Within r2SCAN+rVV10 with HSE06 band edges, In on Cd's site in Ag2CdSiTe2Se2 in C2 (remark: further charges may be stable) is found to have a transition level (−1/+1) above Ev of 1.17 eV and a transition level (−1/+1) below Ec of 0.16 eV.

Within hybrid DFT (HSE06), the (100) surface of Gd2B4O9 in P-1 (ending in O over half a plane of B, O, Gd, O and 3 O, from the bulk band edges) is found to have an ionization potential (IP) of 7.33 eV.

A N atom occupying a Se lattice site in lithium indium selenide LiInSe₂ in Pna2₁, #33 (site 4a at 0.08 0.63 0.38) was studied in r2SCAN+rVV10 with HSE06 band edges, where its acceptor level (−1/0) above Ev equals 1.00 eV and its acceptor level (−1/0) below Ec equals 1.66 eV.

Within r2SCAN with HSE06 band edges, a Sr interstitial in SrZr₄(PO₄)₆ in R3̄, #148 (remark: further charges may be stable) is found to have a number of singly occupied orbitals in the +2 charge state of 0.00 and a number of singly occupied orbitals in the +1 charge state of 1.

An In atom occupying a Cd lattice site in CdGeAsP in I2₁2₁2₁, #24 (in the growth that favours it most) was studied in r2SCAN with HSE06 band edges, where its defect formation energy ΔHD,q (q = +1, EF = EV) equals -0.32 eV and its defect formation energy ΔHD,q (q = 0, EF = EV) equals 0.72 eV.

Within r2SCAN with HSE06 band edges, the O vacancy in niobium molybdenum oxide Nb₂MoO₈ in P1, #1 (site 1a at 1.0 0.55 0.0, in the growth that favours it most) (remark: further charges may be stable) is found to have a defect formation energy ΔHD,q (q = +2, EF = EV) of -3.85 eV.

Within DFT (r2SCAN), the (001) facet of strontium iron ruthenium oxide Sr₄Fe₃RuO₁₂ in P4/mmm, #123 (terminated by Sr₂O₂ over Fe₂O₄ and, on the other side, terminated by FeRuO₄ over Sr₂O₂) is found to have a γ_avg of 1.16 J/m² and a mean surface stress (fxx + fyy)/2 (tension positive) of 2.6 N/m.

Li2ZrCl6 in R-3 was studied in r2SCAN+rVV10, where its calculated monolayer bandgap Eg equals 4.18 eV and its calculated monolayer direct band gap equals 4.23 eV.